| Formula | Symmetry | Theory | Result |
|---|---|---|---|
| Ta$_{3}$BiO$_{9}$ | No. 11 | r²SCAN | density ρ 8.87 g/cm³; energy relative to competing phases 11 meV/atom; cohesion energy 6.76 eV/atom |
| RuTeSe | P213 | r2SCAN+rVV10 | density ρ 8.61 g/cm³; energy relative to competing phases 12 meV/atom; cohesion energy 4.44 eV/atom |
| Cr$_{12}$HgBa$_{17}$S$_{36}$ | No. 1 | HSE | density ρ 4.56 g/cm³; energy relative to competing phases 58 meV/atom |
| Zr3O | R32 | r²SCAN | density ρ 6.69 g/cm³; energy relative to competing phases -12 meV/atom; cohesion energy 6.50 eV/atom; N(E$_{F}$) 0.37 per eV per atom |
| PtGa15Ge4Sb8Te4 | Cm | r2SCAN+rVV10 | density ρ 5.77 g/cm³; energy relative to competing phases 84 meV/atom; cohesion energy 3.32 eV/atom; N(E$_{F}$) 0.08 per eV per atom |
| Pt$_{4}$OsTh$_{5}$ | No. 87 | r2SCAN+rVV10 | density ρ 13.98 g/cm³; cohesion energy 7.56 eV/atom; N(E$_{F}$) 0.51 per eV per atom |
| TaCsS$_{3}$ | No. 186 | r²SCAN | density ρ 4.73 g/cm³; energy relative to competing phases 23 meV/atom; cohesion energy 4.86 eV/atom |
| CuCr2S4 | Fd-3m | r²SCAN | density ρ 4.13 g/cm³; energy relative to competing phases -61 meV/atom; cohesion energy 4.13 eV/atom; N(E$_{F}$) 0.28 per eV per atom |